Computed values

MoW$_3$Te$_8$ (Pm, no. 6) by r2SCAN+D3(BJ)-ATM => calculated band gap E$_g$ 0.00 eV
Cr$_5$Co (Cmmm, no. 65) by MEAM (force field) => Hill shear modulus 78.17 GPa, Young's modulus (Voigt–Reuss–Hill average) 206.0 GPa, Poisson's ratio (Hill) 0.318, v$_L$ (polycrystal) 6.211 km/s, polycrystalline transverse sound velocity 3.210 km/s, Θ$_D$ (elastic) 472.2 K
SnMoS$_4$ (Pmma, no. 51) by optB88-vdW => DOS within ~0.4 eV of E$_F$ 0.348 states/eV per atom
Bi2CN2O2 (P-3m1) by PBEsol => cell volume per atom 15.5 Å3/atom